First-principles data

compound	symmetry	method	result
Mg2Ga4Ge	I4/mmm, No. 139	r²SCAN	L* 86; a* value 0.00; yellowness (b*) -1; chroma C* 1
C8H12N12	P21/c, No. 14	r2SCAN+rVV10	second-order elastic constant C46 -5.6 GPa
LiCu2Sn	P63/mmc, No. 194	r²SCAN	shear modulus μ 50.5 GPa; Young's modulus of elasticity 127 GPa; Poisson ratio 0.25; ρ_calc 7.00 g/cm³; bulk modulus B 82.6 GPa; A_U 0.60
Cs2Li2TiTe4	C222, No. 21	r2SCAN+rVV10	electron DOS mass m_de 2.5 m0; N_C (300 K) 9.8e+19 cm^-3; energy difference between the first and second conduction bands 0.02 eV; hole effective mass 0.75 m0; hole DOS effective mass 0.73 m0; effective valence band density of states (300 K) 1.6e+19 cm^-3
Sc3Ag4Ge2Si2	Immm, No. 71	r²SCAN	second-order elastic constant C44 56.9 GPa; second-order elastic constant C55 44.6 GPa; second-order elastic constant C66 71.5 GPa
ScIrGe	P4/nmm, No. 129	r²SCAN	(ρλ)_max (worst transport axis) 35.2 ×10⁻¹⁶ Ω m²
NaMgCo2F8	Cmmm, No. 65	HSE06	computed bandgap energy 0.6 eV
C3H6N8Na2O4	P-1	r2SCAN+rVV10	second-order elastic constant C44 18.1 GPa; second-order elastic constant C55 8.0 GPa; second-order elastic constant C66 6.8 GPa; second-order elastic constant C14 0.3 GPa; second-order elastic constant C15 -2.3 GPa; second-order elastic constant C16 -0.9 GPa
ScZr12In3	P4/mmm	r²SCAN	Fermi-level DOS projected onto Sc 3d orbitals (per eV per Sc atom) 0.86; Fermi-level DOS projected onto Zr 4d orbitals (per eV per Zr atom) 1.01; Fermi-level DOS projected onto In 5s orbitals (per eV per In atom) 0.032; Fermi-level DOS projected onto In 5p orbitals (per eV per In atom) 0.30
MgIrAl	P-62m, No. 189	r²SCAN	450 nm reflectance 59 %; 550 nm reflectance 65 %; 633 nm reflectance 59 %; 650 nm reflectance 59 %
K2MgZnP2	Ibam, No. 72	r²SCAN	r²SCAN bandgap excluding SOC 1.64 eV
C10H19NO6	P1, No. 1	r2SCAN+rVV10	∂E_g/∂p 129 meV/GPa; computed bandgap volume deformation potential α_V -2.09 eV; computed derivative of the smallest direct gap with respect to ln V -2.44 eV; bulk modulus B 16.2 GPa
FrNiBr3	P63/mmc, No. 194	r2SCAN+U+rVV10	computed bandgap energy 2.8 eV
Nb2Ru3Si2	R3m	r2SCAN shifted to the HSE06 gap	computed absorption onset energy minus bandgap 0.56 eV; absorption threshold for vertical transitions at α = 10 μm⁻¹ 2.01 eV; α_direct at λ = 589 nm 17 per μm; maximum theoretical PV efficiency for a 0.5-micrometer-thick absorber (direct absorption only) 13.8 %
CsYTiS4	P21/m, No. 11	r2SCAN with spin–orbit coupling	SOC-induced valence-band spin splitting 0.00 meV; coefficient α of the SOC-induced valence-band spin splitting 0.00 eV Å; magnitude of the conduction-band spin splitting 0.00 meV; SOC-induced spin-splitting parameter α (conduction band) 0.00 eV Å
TlMnGe2Br8	P-1, No. 2	r2SCAN+U+rVV10	average Bader charge of Tl 0.75 e; average Bader charge of Mn 1.41 e; average Bader charge of Ge 1.00 e; average Bader charge of Br -0.52 e